DFT results

r2SCAN+SOC run on La4AuAg2Ga in R-3m, (11-20) surface plane, 7.9 Å thick finished: density of states within about 0.2 eV of the Fermi level = 0.900 states/eV per atom
r²SCAN run on RuPt5 in Amm2 (remark: doubtful: a missing or small moment may come from starting with too little spin, or none) finished: density of states within about 0.4 eV of the Fermi level = 1.537 states/eV per atom
PBEsol run on ScFe4As2 in P42/mnm, (100) surface plane, 3.5 Å thick finished: density of states within about 0.2 eV of the Fermi level = 0.902 states/eV per atom, spin polarisation near the Fermi level = 0.72 %, largest spin moment on one atom = 2.476 μB
r²SCAN run on Ga3Al2N2P3 in I-4m2 finished: lattice constant a = 3.587 Å, lattice constant c = 24.94 Å, density = 3.976 g/cm³, mean distance to the nearest neighbour = 2.133 Å, mean distance from N to its 4 nearest neighbours = 2.036 Å
r2SCAN+rVV10 run on Pt4PdNi3Ge8 in Cm, Ni-site Co (site 3 of 3), 1/6 substitution finished: density of states within about 0.4 eV of the Fermi level = 0.280 states/eV per atom
PBEsol+DMFT run on MnFe4 in R-3m, (0001) surface plane, 4.0 Å thick finished: largest lasting moment of a d shell in the paramagnet = 2.724 μB, largest instantaneous moment of a d shell = 3.119 μB
v2-sregTM run on orthorhombic MnAl6, Al-site Ag (site 2 of 3), 1/24 substitution finished: density of states within about 0.4 eV of the Fermi level = 0.397 states/eV per atom
r²SCAN run on V9W in P21/m finished: volume = 13.5 Å³/atom
N12 run on Ca5Pd2Ge in Fmmm, Pd-site Cu, 1/8 substitution (remark: doubtful: it includes the strain energy of another functional's geometry) finished: substitution energy = 1.20 eV
r²SCAN run on Sc2IrPt in P4/mmm, (110) surface plane, 6.8 Å thick finished: work function = 3.98 eV
MACE-MPA-0 (machine-learned potential) run on Pt8In in I4/mmm finished: volume = 16.1 Å³/atom
HSE06 run on Mg3GaAlN4 in Cc finished: calculated widest gap near the Fermi level = 3.346 eV, calculated gap between filled and empty levels = 3.346 eV
HSE06 run on La3BiSe2 in P-3m1, (10-10) surface plane, 3.8 Å thick (remark: doubtful: it includes the strain energy of another functional's geometry) finished: surface energy = 0.89 J/m2
BLYP+D3 run on Ga3AlPSb3 in Amm2, Sb-site Se (next to 4 Ga), 1/12 substitution (remark: doubtful: it includes the strain energy of another functional's geometry) finished: substitution energy = -0.58 eV
optPBE-vdW run on CaYIr2Ga in C2, neutral Ga vacancy, 35-atom cell, from the pure elements (remark: doubtful: it includes the strain energy of another functional's geometry) finished: defect formation energy = 2.58 eV
HSE06 run on YPtPdIn in F-43m, (110) surface, 7.1 Å film finished: density of states within about 0.2 eV of the Fermi level = 0.494 states/eV per atom
HSE06 run on ordered Ga0.2Al0.8Sb in I-4m2, (100) surface plane, 8.7 Å thick finished: calculated smallest direct gap = 1.566 eV; vs experimental value: Ga0.2Al0.8Sb (alloy, F-43m): band gap 1.49 eV (300 K, cast ingot, p-type 8.6e17 to 2.8e18 cm-3, optical)
HSE06 run on PbSn4S5 in I4, neutral S-on-Sn antisite defect, 30-atom host supercell, chemical potentials taken from the elemental phases (remark: doubtful: it includes the strain energy of another functional's geometry) finished: defect formation energy = 0.80 eV
HSE06 run on BaCaGeS4 in P21/m, S-site N (site 1 of 3), 1/16 substitution finished: calculated widest gap near the Fermi level = 1.980 eV, calculated gap between filled and empty levels = 1.980 eV, net spin moment of the cell = 1 μB, largest spin moment on one atom = 0.647 μB
r²SCAN run on IrCo in I41/amd, (001) surface plane, 7.4 Å thick (remark: doubtful: it includes the strain energy of another functional's geometry) finished: surface energy = 2.78 J/m2
HSE06 run on Hf6Al2N in Fm-3m, neutral vacancy on the N sublattice, 36-atom host supercell, chemical potentials taken from the elemental phases (remark: doubtful: it includes the strain energy of another functional's geometry) finished: defect formation energy = 3.30 eV
r2SCAN0 run on Cd2HgSeTe2 in P3m1, neutral vacancy on the Cd sublattice (next to 4 Se), supercell of 36 atoms (remark: doubtful: a hybrid seldom loses a moment, so this one has probably kept a false state from its start) finished: calculated widest gap near the Fermi level = 1.069 eV, calculated gap between filled and empty levels = 0.000 eV, net spin moment of the cell = 0.000 μB, largest spin moment on one atom = 0.095 μB
PBEsol run on Y6NiIn2 in P-62m finished: density of states within about 0.4 eV of the Fermi level = 1.288 states/eV per atom
HSE12 run on Pt3Ni in Pmmm finished: calculated band gap = 0.00 eV
r²SCAN run on Y3Sc2Sb3 in P63/mcm finished: energy of formation = -1.08 eV/atom
r²SCAN run on SnGe4S2Te3 in Cm, neutral S-on-Ge antisite defect (site 1 of 4), 30-atom host supercell, chemical potentials taken from the elemental phases finished: defect formation energy = 1.08 eV
SevenNet-0 (machine-learned potential) run on Sc2Zr2Ag in I4/mmm, neutral vacancy on the Zr sublattice, 25-atom host supercell, chemical potentials taken from the elemental phases finished: defect formation energy = 1.42 eV
PBEsol run on Ca2MgPt7P3 in I-4m2, neutral Pt-on-P antisite defect (4-fold site), supercell of 26 atoms finished: density of states within about 0.4 eV of the Fermi level = 0.362 states/eV per atom
r²SCAN run on Sr2AuZn5 in P21/m, Au-site Pd, 1/4 substitution finished: lattice constant a = 4.482 Å, lattice constant b = 9.142 Å, lattice constant c = 8.663 Å, mean distance from the doped site to its 3 nearest neighbours = 2.639 Å, change in volume per atom = -0.394 %
r²SCAN run on Mg3CdZn2O6 in C222, neutral vacancy on the Mg sublattice (site 1 of 2), supercell of 48 atoms finished: mean outward shift of the defect site's first shell of neighbours = 0.286 Å, largest shift of a host atom = 0.312 Å
r2SCAN+SOC run on Mg2Pt9Ag in P4/mmm, Mg-site Au, 1/8 substitution (remark: doubtful: it includes the strain energy of another functional's geometry) finished: substitution energy = 2.67 eV
PET-OMat-S (machine-learned potential) run on SnGe13 in R3m, neutral H interstitial, tin-rich, 42 atoms/cell finished: defect formation energy = 1.10 eV